DFT results

| Compound | System | Functional | Remark | Core-level Hf 4f7/2 binding energy (from the vacuum level of the adsorbate-free surface, calibrated to one measured line) [eV] |
|---|---|---|---|---|
| bare monoclinic-phase HfO2 (-111) substrate | surface Hf atom (bonded to 6 O, and to N of the adsorbate; 0.8 Å below the adsorbate-free surface's top heavy atom) beside intact adsorbed SiMe2(NMe2)2, coverage 0.76 per nm² | PBEsol ΔSCF on r2SCAN+rVV10 geometries | its lab check passed, but had no case like this; its calibration, in a metal, may not carry over; at best metastable, as a reacted form is lower; less sure for a transition metal in a compound | 21.12 |